Ru3NiAl4 (I4/mmm), Fe substituting for Ni (Fe_Ni), on 1 of 4 sublattice sites | r2SCAN meta-GGA (remark: doubtful) | substitution energy 1.07 eV
YSc2AlO6 (R3), Si substituting for Al (Si_Al), on 1 of 4 sublattice sites | PET-OMat-S (machine-learned potential) | substitution energy 1.72 eV
Sc3Zr5N8 (R-3m), O substituting for N (O_N) (next to 3 Sc and 3 Zr), on 1 of 16 sublattice sites | r2SCAN meta-GGA | substitution energy -1.78 eV
Y3Ru3Zn8 (C2/m), Mn substituting for Ru (8-fold site), 1 in 6 | PET-OMat-S (machine-learned potential) | substitution energy -0.19 eV
Ba3Mg2As4 (C2/m), Rb substituting for Ba (Rb_Ba) (6-fold site), on 1 of 12 sublattice sites | HSE06 hybrid DFT (remark: doubtful: it includes the strain energy of another functional's geometry) | substitution energy 2.15 eV
A15 Cr, substitutional Nb impurity (Nb_Cr) (14-fold site), on 1 of 32 sublattice sites | PET-OMAD-S (machine-learned potential) | substitution energy 0.84 eV
tetragonal SrMoO4, Sc substituting for Sr (Sc_Sr), on 1 of 4 sublattice sites | DFT-LDA (remark: doubtful: it includes the strain energy of another functional's geometry) | substitution energy 0.93 eV
CaTiSb2 (R3m), Sc substituting for Ca (Sc_Ca), on 1 of 7 sublattice sites | r2SCAN meta-GGA | substitution energy 0.52 eV
AgCu8 (I4/mmm), In substituting for Ag, 1 in 5 | mBEEF (remark: doubtful: it includes the strain energy of another functional's geometry) | substitution energy -0.24 eV
GeBi4Te7 (P-3m1), Ni substituting for Bi (Ni_Bi) (site 2 of 2), on 1 of 12 sublattice sites | r2SCAN meta-GGA (remark: doubtful: it includes the strain energy of another functional's geometry) | substitution energy 1.44 eV
Cd8SSe3Te4 (P3m1), As substituting for Se (As_Se) (site 2 of 3), on 1 of 9 sublattice sites | MACE-MPA-0 (machine-learned potential) | substitution energy 1.24 eV
BiTeO3I (P21/c), Sb substituting for Bi, 1 in 4 | HSE06+D3(BJ) (remark: doubtful: it includes the strain energy of another functional's geometry) | substitution energy 0.42 eV
CaCrMnP2 (I-4m2), Sr substituting for Ca (Sr_Ca), on 1 of 5 sublattice sites | MS-B86bl (remark: doubtful: it includes the strain energy of another functional's geometry) | substitution energy 0.36 eV
In8As5Sb3 (Pm), Ti substituting for In (site 8 of 8), 1 in 16 | r2SCAN meta-GGA | substitution energy 0.27 eV
MgZn2-type CaCd2, W substituting for Ca (W_Ca), on 1 of 12 sublattice sites | optB88-vdW (remark: doubtful: it includes the strain energy of another functional's geometry) | substitution energy 5.09 eV
Pd9In2Sb (P4/mmm), Ag substituting for In (Ag_In), on 1 of 8 sublattice sites | r2SCAN meta-GGA (remark: doubtful) | substitution energy 1.92 eV
MgCd4Zn2Te7 (Imm2), Hg substituting for Zn (site 1 of 2), 1 in 4 | r2SCAN meta-GGA | substitution energy 0.67 eV
Ba2MgBi2 (C2/c), In substituting for Mg, 1 in 6 | r2SCAN meta-GGA | substitution energy 0.96 eV
LaCu2Sb2Se2O4 (I4/mmm), Co substituting for Cu (Co_Cu), on 1 of 8 sublattice sites | r2SCAN meta-GGA (remark: doubtful: it includes the strain energy of another functional's geometry) | substitution energy -0.12 eV
GdFeO3-type YVO3, H substituting for O (H_O) (4-fold site), on 1 of 24 sublattice sites | DFT (PBEsol) | substitution energy 4.74 eV
In4AlSb5 (F222), Si substituting for In (Si_In) (site 2 of 2), on 1 of 12 sublattice sites | BEEF-vdW (remark: doubtful) | substitution energy 1.25 eV
CdSb2 (P-3m1), Pb substituting for Sb (Pb_Sb), on 1 of 18 sublattice sites | DFT-LDA (remark: doubtful: it includes the strain energy of another functional's geometry) | substitution energy -0.01 eV
anti-ThCr2Si2-type La2BiO2, Sc substituting for La (Sc_La), on 1 of 10 sublattice sites | BLYP (remark: doubtful: it includes the strain energy of another functional's geometry) | substitution energy 0.63 eV
RuAsP (P2/m), Sb substituting for As (Sb_As), on 1 of 8 sublattice sites | r2SCAN meta-GGA | substitution energy 0.98 eV
Nb4O5 (P42/nmc), Lu substituting for Nb (Lu_Nb), on 1 of 16 sublattice sites | mBEEF (remark: doubtful: it includes the strain energy of another functional's geometry) | substitution energy -1.43 eV
Y3InS (Cmcm), P substituting for S, 1 in 6 | HSE06 hybrid DFT | substitution energy 0.88 eV
SnSi9 (Cm), Al substituting for Si (Al_Si) (site 4 of 5), on 1 of 45 sublattice sites | r2SCAN+rVV10 (remark: doubtful) | substitution energy 0.62 eV
V3B2 (P4/mbm), Sn substituting for vanadium (Sn_V) (12-fold site), on 1 of 18 sublattice sites | DFT-LDA (remark: doubtful: it includes the strain energy of another functional's geometry) | substitution energy 2.60 eV
Li2SrSnSe4 (I-42m), Na substituting for Li, 1 in 8 | HSE06 hybrid DFT (remark: doubtful: it includes the strain energy of another functional's geometry) | substitution energy 0.37 eV
SnGeSi6 (Amm2), In substituting for Ge, 1 in 4 | DFT-LDA (remark: doubtful) | substitution energy 0.82 eV
Ti3TaAl4 (P4/mmm), Ga substituting for Al (Ga_Al) (next to 4 Al and 8 Ti), on 1 of 16 sublattice sites | PET-OMAD-S (machine-learned potential) | substitution energy -0.24 eV
Pd7SnGe2 (Fmmm), Pt substituting for Pd (Pt_Pd) (11-fold site), on 1 of 21 sublattice sites | SOGGA | substitution energy 0.13 eV